DFT results

| Compound | System | Functional | Remark | Wave number (harmonic) [cm⁻¹] |
|---|---|---|---|---|
| amorphous SiO2 with 4.1 OH per nm² | band of the bend of CH bonded to two C (the 5th highest in wavenumber of 6 such; one mode per cell) at the reacting site after the step O-H* + SiPh(OMe)3 → O-SiPh(OMe)2* + MeOH, 1.5 nm² cell | PBEsol | such values missed their lab check in r2SCAN+rVV10; one small patch, and a learned potential made the glass; the product may have lower forms | 911 |